First-principles data

Ge$_4$S$_3$Se [P-1, #2], tantalum atom occupying a germanium lattice site, ordered-alloy cell, site 2i, S coordination number 3, mean interatomic distance to these S atoms 2.44 Å
functional: r2SCAN+rVV10
distance from the Ta atom to its nearest neighbour, S (charge -2): 2.46 Å
displacement of the Ta atom from the lattice site (charge -2): 0.86 Å

a-InZnO (In:Zn = 1:3), 54 Zn atoms, defect-free, melt-quenched sample 5
functional: r2SCAN
remark: such values missed their lab check; a learned potential made the glass
mean size of the quadrupole coupling C_Q of ⁶⁷Zn (over all): 20.5 MHz
mean size of the quadrupole coupling C_Q of ⁶⁷Zn (over the 49 bonded to 4 O): 21.2 MHz
mean size of the quadrupole coupling C_Q of ⁶⁷Zn (over the 4 bonded to 5 O): 13.5 MHz

a-GaZnO (Ga:Zn = 1:1), O atom (neighbours Ga at 1.83 Å (which has 4 O), Ga at 1.88 Å (4 O), Zn at 1.97 Å (5 O)), defect-free, melt-quenched sample 7
functional: LAK ΔSCF on r2SCAN geometries
remark: not checked against measurements; a learned potential made the glass
core-level O 1s binding-energy shift (relative to its element's mean in the defect-free film): 0.32 eV

clean (111) surface of copper, N atom (bonded to C and Mo, and to Cu of the surface) of intact adsorbed Mo(NtBu)2(NMe2)2, adsorbed at an areal density of 0.67/nm²
functional: RPBE ΔSCF on r2SCAN+rVV10 geometries
remark: its lab check passed, but had no case like this
core-level N 1s binding energy (from the Fermi level, calibrated to one measured line): 397.58 eV

Si–O bond cleavage in Si(OH)$_2$F-OSiH$_3$ (a cluster model of SiO$_2$) by F⁻ in aqueous solution, explicit solvation by 2 further H2O, 1 mol dm⁻³ etchant, by an associative mechanism
functional: r2SCAN-D4/SMD//B3LYP-D4
remark: this method missed its lab check; the change with temperature is unreliable
log10 of the Eyring rate per bond in s⁻¹ (80 °C, 1 mol/L of etchant): 6.1

surface reaction TaI$_5$(a) → TaI$_4$(a) + I(a) on the Al termination of Al$_3$Ta(110) in the presence of 17.2 preadsorbed Al atoms per nm², A = 1.4 nm²
functional: harmonic transition-state theory on r2SCAN+rVV10//rev-vdW-DF2
remark: the same calculation in rev-vdW-DF2 missed its lab check on clean surfaces' barriers; may be too fast, as any rise to the separated fragments isn't counted
log10 of the reaction probability per collision from the gas (300 °C): 0.0

layered hexagonal (held flat) Al0.75Sc0.25N with Zn on 4.17% of the cation sites and Zr on 4.17% of the cation sites, stress-free, one quasi-random Al32Sc12Zr2Zn2N48 cell
functional: PBEsol
remark: not checked against measurements
lattice constant a: 3.425 Å
lattice constant c: 4.290 Å

NNb$_2$ [P-31m, #162], tin diffusion by exchange with a vacancy, substitutional on the Nb site, paired with a Nb vacancy, chemical potentials limited by the elemental phases or spontaneous vacancy formation, competing compounds neglected
functional: optB86b-vdW on r2SCAN geometries
remark: the same calculation in r2SCAN missed its lab check; diffusion in real samples may be far faster
activation energy of diffusion with equilibrium vacancies (Nb-rich): 5.90 eV
activation energy of diffusion with equilibrium vacancies (N-rich): 4.32 eV

zincblende GeSi, sulfur atom occupying a silicon lattice site, an ordered alloy, charge +1, spin 1/2, about Td symmetry, nucleus: S with 4 Ge at 2.51 Å, part of the defect, 2.51 Å from the atom with the most spin
functional: PBEsol on HSE06 geometries
remark: the isotropic part lacks core polarization
isotropic ³³S hyperfine coupling a: 319 MHz
axial ³³S hyperfine coupling b (A∥ = a + 2b): 0.00 MHz

clean (110) surface of tungsten, surface W atom (bonded to 10 W, and to 2 C and Mo of the adsorbate; 0.1 Å above the adsorbate-free surface's top heavy atom) beside intact adsorbed Mo(C6H6)2, adsorbed at an areal density of 0.88/nm²
functional: RPBE ΔSCF on r2SCAN+rVV10 geometries
remark: its lab check passed, but had no case like this; partly dissociated, with a bond stretched by over 18%
core-level W 4f7/2 binding energy (from the Fermi level, calibrated to one measured line): 31.37 eV
core-level W 4f7/2 binding-energy shift (relative to the substrate's own line): -0.03 eV

Ge(100)-(2×1) surface made up of H–Ge–Ge–SH dimers with all SH groups on one side of the row, band of the antisymmetric C-H stretch of CH3 bonded to Si (6 modes per cell) at the reacting site after the step S-H* + SiMe3(NMe2) → S-SiMe3* + HNMe2, simulation cell of 1.3 nm²
functional: rev-vdW-DF2
remark: the product may have lower forms
harmonic wavenumber (intensity-weighted mean): 3016 cm-1

aqueous conversion of [Hf(C2H4NO2)(OH)2(H2O)3]⁺ (pentagonal bipyramidal, singlet, ligand bound by 1 amine N and 1 carboxyl O) to [Hf(C2H5NO2)(OH)3(H2O)]⁺ (octahedral, singlet, ligand bound by 2 carboxyl O, protonated at amine N), balanced by liquid water; ligand, in any protonation state: glycinate
functional: LC-ωPBE-D3(BJ)/SMD//B3LYP-D4 with no outer waters
remark: not checked against measurements
standard Gibbs energy change at 25 °C: 2.4 kJ/mol